Calculated properties

PBEsol run on rhombohedral MgPbO3 (space group R3c, No. 161) (remark: doubtful) finished: static dielectric constant = 14.7